Calculated properties

According to MACE-MPA-0 (machine-learned potential), C1 Se1 Y2(11-20) surface (space group No. 166) (3.7 Å thick film) has a surface energy σ of 1.02 J m-2.